We ran HSE06 on r²SCAN+rVV10 geometries on a free-standing (101) film of 8 cation layers cut from polar orthorhombic (Pca21) HfO2 (polar axis c, at +1.5% biaxial strain, bare) (remark: not checked against measurements; it may have no barrier to the lower form; only metastable; the k-mesh can miss a band edge) and found that its Eea (negatively polarised face) is 3.33 eV and its calculated band-gap energy (counting any surface states) is 4.12 eV.
When a slab model of the monoclinic Hf0.5Zr0.5O2 (110) surface (P21/c, free-standing, 8 cation layers) (layered Hf/Zr ordering, 1 adsorbed NH3 per face, 38 Å² surface cell) is calculated with one-shot HSE06 on r²SCAN+rVV10 orbitals and geometries (remark: not checked against measurements; sensitive to the arrangement of H; the k-mesh can miss a band edge), the EEA from the bulk CB edge on the high-vacuum-level side of the film is 0.17 eV and the bulk-based EA of the surface with the lower E_vac is 0.00 eV.